| Formula | Symmetry | Method | Theoretical band gap [eV] |
|---|---|---|---|
| Ti3Pd4As4 | I-42m | DFT-HSE06 | 1.14 |
| Sr2Rh2GeSi | P4mm | DFT-HSE06 | 0.00 |
| kutnahorite (C2CaMnO6) | - | DFT-HSE06 | 5.58 |
| triclinic FeGaMn2O6 | #1 | DFT-HSE06 | 1.78 |
| monoclinic Ag2Cl6Ga | #15 | r2SCAN+rVV10 | 0.00 |
| monoclinic CLa4SSe2 | #10 | r2SCAN+rVV10 | 0.00 |
| monoclinic CeNp2Rb3S6 | #12 | DFT-HSE06 | 1.58 |
| trigonal CsF6NaTc | #163 | DFT-HSE06 | 4.51 |